With r²SCANh, we obtain for orthorhombic BrCsMg6Se6 [Imm2] a calculated band gap of 3.7 eV. Calculations on orthorhombic Ag5Cu3S4 [Pmm2] with r²SCANh yield a calculated band gap of 1.1 eV. Calculations on CsNaIn2Te4 [I422] with r²SCAN+rVV10 yield a formation energy of -0.8 eV per atom. With r2SCAN, we obtain for orthorhombic GaNaO6Ti2 [Amm2] a volume of 12 Å³ per atom. Calculations on monoclinic O6RuSr2Tc [P2_1/c] with r2SCAN yield a largest atomic moment of 1.45 μB, a magnetisation of 0.00 T, a size of the spin polarisation at Fermi level of 0.0 % and a lead of parallel spins over the best other order of -101 meV per magnetic atom. With PBEsol, we obtain for orthorhombic FePd2Se2 [Ibam] a largest atomic moment of 0.71 μB, a magnetisation of 0.00 T, a size of the spin polarisation at Fermi level of 0.0 % and a lead of parallel spins over the best other order of -7 meV per magnetic atom. Calculations on monoclinic Cu5LaS4 [P2/m] with PBE yield a magnetic moment of 0.0 μB per atom. Calculations on tetragonal C2Ni4Ta3 [I4/mmm] with the learned potential PET-OMATPES, at its own relaxed structure and not DFT's yield a volume in a learned potential, at its own relaxed structure of 11.78 Å³ per atom, a formation energy in a learned potential, at its own relaxed structures of -0.363 eV per atom and an energy above rivals in a learned potential, at its own relaxed structures of 91 meV per atom. With HSE06, we obtain for tetragonal Lu2O2Te [I4/mmm] a calculated least direct gap of 2.88 eV. With r²SCAN+rVV10, we obtain for rhombohedral TbTe5Tl4 [R-3m] a volume of 33 Å³ per atom. Calculations on LiMgMoF6 [Cm] with r²SCAN+U yield a largest atomic moment of 1.62 μB, a magnetisation of 0.00 T and a lead of parallel spins over the best other order of -14.1 meV per magnetic atom. Calculations on CoF2·2H2O [C2/m] with r²SCAN+rVV10 yield a formation energy of -1.5 eV per atom.